Computed values

crystal	symmetry	theory	change in cohesive energy on going from DFT to diffusion QMC [eV per atom]
Cs₂PBr₅	I4mm	diffusion Monte Carlo on cohesion (with LDA's fixed nodes, against r²SCAN)	0.03
BaLi₂SiTe₄	I4̄2m	diffusion Monte Carlo on cohesion (with LDA's fixed nodes, against r²SCAN)	0.08
ZrNCl	R3̄m	diffusion Monte Carlo on cohesion (with LDA's fixed nodes, against r²SCAN+rVV10)	-0.02
Al₄CO₄	Cmc2₁	diffusion Monte Carlo on cohesion (with LDA's fixed nodes, against r²SCAN)	-0.02
Mg₂Te₃O₈	C2/c	diffusion Monte Carlo on cohesion (with LDA's fixed nodes, against r²SCAN)	-0.26
Si₃As₄	P4̄3m	diffusion Monte Carlo on cohesion (with LDA's fixed nodes, against r²SCAN)	-0.03
Sr₂CN₂F₂	P3̄m1	diffusion Monte Carlo on cohesion (with LDA's fixed nodes, against r²SCAN)	-0.03
MgBe2Te3	Cc	diffusion Monte Carlo on cohesion (with LDA's fixed nodes, against r²SCAN)	-0.05
Sb₄S₅Cl₂	Pnma	diffusion Monte Carlo on cohesion (with LDA's fixed nodes, against r²SCAN+rVV10)	-0.15
B4 MgSe	-	diffusion Monte Carlo on cohesion (with LDA's fixed nodes, against r²SCAN)	-0.02
YNa₂RbI₆	R3	diffusion Monte Carlo on cohesion (with LDA's fixed nodes, against r²SCAN+rVV10)	-0.03
NaBC	P6₃/mmc	diffusion Monte Carlo on cohesion (with LDA's fixed nodes, against r²SCAN)	-0.10